formula  space group  case  theory  remark  result
(101) surface of α-cristobalite SiO2 with a single-silanol density of 4.9 nm⁻²  -  surface O atom (bonded to Si, and to Si of the adsorbate; 0.1 Å above the adsorbate-free surface's top heavy atom) beside the adsorbed product of the step O-H* + Si2Cl6 → O-Si(SiCl3)Cl2* + HCl (SiCl3 = trichlorosilyl), surface coverage 0.61 nm⁻²  r2SCAN+rVV10  the product may have lower forms  bonded O–Si distance 1.62 Å; O–Si bond length to the adsorbate 1.60 Å
near-interfacial V_O in an amorphous HfO2/In3GaZn2O8 bilayer, both layers amorphous  -  interface 1, depth 2.5 Å into a-In3GaZn2O8, CN(In) = 3, CN(Zn) = 1  TASK  one site in one model; the glass itself may hold the carrier; a lower structure may be missing; the same calculation in HSE06 missed its lab check  thermodynamic charge-state transition energy (+2/0) measured from the valence band top of amorphous In3GaZn2O8 1.56 eV
bixbyite In2O3  Ia-3  Ni on In's site, charge -1, spin 1, on the In site with 6 O at a mean 2.18 Å, about S6 symmetry, nucleus: In with 6 O at 2.11 to 2.25 Å, 3.81 Å from the atom with the most spin, mean of 6 alike  PBEsol on HSE06 geometries  the isotropic part lacks core polarization  isotropic hyperfine coupling constant a_iso for ¹¹⁵In 16.0 MHz; ¹¹⁵In dipolar hyperfine coupling T (A∥ = A_iso + 2T) 1.04 MHz
gaseous RuCl2(OH)  -  name: dichloro(hydroxo)ruthenium  ωB97X-D3(BJ)  a ground state's spin is unsure  maximum Hirshfeld Nα − Nβ on one Cl atom 0.22; OH ligand Hirshfeld spin population 0.23